Simulation summary

RPBE predicts that NH3 adsorbed on bare Re(0001) (coverage 0.95 per nm², intact) has a minimum N-Re distance between adsorbate N and surface Re of 2.32 Å.